Computed values

r²SCAN gives electron self-trapping in hexagonal-diamond germanium (remark: no self-trapped carrier was found) an EST of 0.00 eV.